With r2SCAN+SOC, we obtain for As_C in Y2CS (P6_3/mmc) (1 in 8) a substitution energy of -1.4 eV.
Calculations on N_S in AgSbS (Pnma) (1 in 8) with GGA-PBEsol yield a substitution energy of 2.5 eV.
With GGA-PBEsol, we obtain for Mo substituting for W in MnWN2 (P63/mmc) (1 in 8) a substitution energy of -0.2 eV.
Calculations on Ga_Ge (site 4 of 9) in SnGe9Si2 (Cm) (1 in 27) with MS-PBEl (remark: doubtful: it includes the strain energy of another functional's geometry) yield a substitution energy of 0.2 eV.
With GGA-PBEsol, we obtain for S_Te in stannite Cu2ZnSiTe4 (I-42m) (1 in 16) a substitution energy of -0.6 eV.
Calculations on Li substituting for Pd in PdZn7 (Fm-3m) (1 in 4) with GGA-PBEsol (remark: doubtful) yield a substitution energy of 0.9 eV.
Calculations on Ge_Al (site 4 of 4) in ordered In0.125Ga0.375Al0.5N (P3m1) (1 in 12) with r2SCAN meta-GGA yield a substitution energy of 4.0 eV.
Calculations on Pb_Ga (next to 3 As and 1 P) in ordered In0.25Ga0.75P0.25As0.75 (Pmm2) (1 in 12) with r2SCAN+SOC yield a substitution energy of 2.0 eV.
Calculations on Al_In (site 2 of 3) in In3B3P5As (P3m1) (1 in 9) with DFT-LDA (remark: doubtful: it includes the strain energy of another functional's geometry) yield a substitution energy of -1.5 eV.
Calculations on Li_Au in Pt6AuGa (P4/mmm) (1 in 4) with r2SCAN meta-GGA yield a substitution energy of -1.8 eV.
Calculations on Rh_Sn in stannite Cu2ZnSnSe4 (1 in 4) with GGA-PBEsol yield a substitution energy of 1.4 eV.
With HSE06 hybrid DFT, we obtain for Sb_P in IrPTe (P2_1/c) (1 in 8) (remark: doubtful: it includes the strain energy of another functional's geometry) a substitution energy of 1.0 eV.